Simulation summary

Q: What does r2SCAN give for Bi₆Cr₅Se₁₆ (space group P1̄, no. 2)?
A: The N(E_F) with SOC is 0.17 per eV per atom.

Q: What does r2SCAN give for TiTaWIr (space group F-43m)?
A: The N(E_F) with SOC is 0.13 per eV per atom and the spin-orbit-corrected cohesive energy E_coh is 7.06 eV/atom.

Task: estimate the r2SCAN result for Zr₂CuAuGa₂ (space group P3m1, no. 156).
Answer: N(E_F) with SOC 0.27 per eV per atom

Q: What does r2SCAN give for Tl₂Fe₂USe₄ (space group C2/m, no. 12)?
A: The N(E_F) with SOC is 0.25 per eV per atom.

Q: What does r2SCAN give for PuPd₆Hg (space group P4/mmm, no. 123)?
A: The N(E_F) with SOC is 0.36 per eV per atom.

Task: estimate the r2SCAN result for YbH₂ (space group P6₃/mmc, no. 194).
Answer: N(E_F) with SOC 0.26 per eV per atom

Task: estimate the r2SCAN+U result for AgBiCuO₄ (space group Imma, no. 74).
Answer: N(E_F) with SOC 0.08 per eV per atom

Task: estimate the r2SCAN result for Ag₁₄AuAs (space group Amm2, no. 38).
Answer: N(E_F) with SOC 0.29 per eV per atom

Q: What does r2SCAN give for MgPt₁₂B₄ (space group Im3̄, no. 204)?
A: The N(E_F) with SOC is 0.54 per eV per atom and the spin-orbit-corrected cohesive energy E_coh is 5.44 eV/atom.

Task: estimate the r2SCAN result for La₆Au₂CN (space group P2₁/c, no. 14).
Answer: N(E_F) with SOC 0.75 per eV per atom

Q: What does r2SCAN give for Ba₂BiCu₄O₈ (space group Cmmm, no. 65)?
A: The N(E_F) with SOC is 0.14 per eV per atom.

Q: What does r2SCAN give for Ca2LaAu2 (space group P4/mbm)?
A: The N(E_F) with SOC is 0.78 per eV per atom.

Q: What does r2SCAN give for Ni₁₅Al₄Sb (space group P4/mmm, no. 123)?
A: The N(E_F) with SOC is 0.53 per eV per atom.

Task: estimate the r2SCAN result for La6Mg2CoIr (space group I4/m).
Answer: N(E_F) with SOC 1.04 per eV per atom and spin-orbit-corrected cohesive energy E_coh 3.95 eV/atom

Q: What does r2SCAN give for Ni2Rh3Ir (space group P4/mmm)?
A: The N(E_F) with SOC is 1.04 per eV per atom and the spin-orbit-corrected cohesive energy E_coh is 5.19 eV/atom.

Q: What does r2SCAN+rVV10 give for Y₆GeTe₃Se₂ (space group C2/m, no. 12)?
A: The N(E_F) with SOC is 0.38 per eV per atom.

Task: estimate the r2SCAN result for SrIr2Ga2 (space group P4/nmm).
Answer: N(E_F) with SOC 0.35 per eV per atom

Q: What does r2SCAN give for RhIr4 (space group I4/m)?
A: The N(E_F) with SOC is 0.97 per eV per atom and the spin-orbit-corrected cohesive energy E_coh is 6.19 eV/atom.

Q: What does r2SCAN+rVV10 give for Cs₃NpSn₂Te₆ (space group C2/m, no. 12)?
A: The N(E_F) with SOC is 0.41 per eV per atom.

Q: What does r2SCAN give for La₃Pt₈Sn (space group R3m, no. 160)?
A: The N(E_F) with SOC is 0.55 per eV per atom.

Task: estimate the r2SCAN result for Ba₂AuSi₂ (space group C2/m, no. 12).
Answer: N(E_F) with SOC 0.46 per eV per atom

Q: What does r2SCAN give for CsRb6Au2O (space group P1)?
A: The N(E_F) with SOC is 0.47 per eV per atom.

Q: What does r2SCAN give for La2RhIrAs2O2 (space group P-4m2)?
A: The N(E_F) with SOC is 0.38 per eV per atom.

Q: What does r2SCAN give for Y3Zr3IrTe2 (space group P-62m)?
A: The N(E_F) with SOC is 0.81 per eV per atom.